Simulation summary

* BP (111)B (F-43m)/ZnO (0001)A (P63mc) interface: r2SCAN+rVV10 work of separation W_sep 3.73 J m⁻², shortest interatomic distance across the interface 1.48 Å, interface dipole potential step ΔV 1.94 eV
* MgF2 (101) (P42/mnm)/Ca2SnO4 (010) (Pbam) heterostructure: r2SCAN+rVV10 with HSE06 band edges valence-band offset (film minus the substrate) -3.39 eV, conduction-band offset (film minus the substrate) 1.76 eV
* film of NbAl3 on AlGaAs2 (001): r2SCAN interface energy per unit area 1.32 J m⁻²
* WSSe on HfSe2: r2SCAN+rVV10 interlayer binding energy 15.78 meV/Å², d_int 3.511 Å, potential step due to the interface dipole -0.07 eV
* VNi3 on c-BN(001): r2SCAN interface energy per unit area 3.10 J m⁻²
* 1L-MoTe2/In (101) interface: r2SCAN+rVV10 with HSE06 band edges (remark: this method failed a lab check: a barrier's change between two contacts, against spectra) n-type barrier height 0.373 eV, p-type barrier height 1.002 eV
* film of HfN on β-Ga2O3 (100): r2SCAN with HSE06 band edges (remark: this method failed its lab check) n-type barrier height 0.03 eV, p-type barrier height 4.16 eV
* YGe3 (001) (Cmcm)/Ge (111) (Fd-3m) interface: r2SCAN+rVV10 (remark: this method failed a lab check: work of separation) work of separation W_sep 2.09 J m⁻²